With r²SCAN+rVV10, we obtain for the (101) surface of B2SO6 in P21/c a surface energy of 0.28 J/m². With r2SCAN, we obtain for the (3 1 0) face of Cu3 Nd1 Ni4 O12 in Im-3 a surface energy of 1.56 J/m².